We ran PBEsol on antipolar o-HfO2 (Pbca) with Sn substituted at 18.8% of the cation sites (stress-free, one quasi-random Hf26Sn6O64 cell) (remark: not checked against measurements) and found that its energy relative to the polar Pca21 phase is -11.7 meV per formula unit.